First-principles data

Cl2 F4 K2 Mn1 (I4/mmm)
functional: r²SCAN+U
closest Mn–F contact distance: 1.81 Å
closest Mn–Cl contact distance: 2.31 Å
closest K–F contact distance: 2.63 Å

Ag5 Ba1 Se4 (Immm)
functional: r²SCAN+rVV10
closest Ag–Se contact distance: 2.67 Å
closest Ba–Se contact distance: 3.17 Å